Formula, Space group, System, Theory, Result
zinc-blende BeSe, F-43m, carriers: holes, "PBEsol, with HSE06's band energies", "hole mobility from full matrix elements, along the best axis 260 cm²/(V s); weighted hole mobility, the mobility times the density-of-states mass to the power 3/2 220 cm²/(V s); momentum relaxation time of holes 84 fs; acoustic phonons' share of the holes' resistance 25 %; holes' density-of-states mass on HSE06's bands 0.90 mₑ"
cubic perovskite LiSrH3, -, carriers: holes, "PBEsol, with HSE06's band energies", "hole mobility from full matrix elements, along the best axis 450 cm²/(V s); weighted hole mobility, the mobility times the density-of-states mass to the power 3/2 290 cm²/(V s); momentum relaxation time of holes 91 fs; size of the Seebeck coefficient with 10¹⁸ holes per cm³, by that model 410 μV/K; acoustic phonons' share of the holes' resistance 15 %; holes' density-of-states mass on HSE06's bands 0.75 mₑ"
CsCl-type KH, -, carriers: holes, "PBEsol, with HSE06's band energies", "hole mobility from full matrix elements, along the best axis 220 cm²/(V s); weighted hole mobility, the mobility times the density-of-states mass to the power 3/2 77 cm²/(V s); momentum relaxation time of holes 65 fs; acoustic phonons' share of the holes' resistance 10 %; holes' density-of-states mass on HSE06's bands 0.50 mₑ"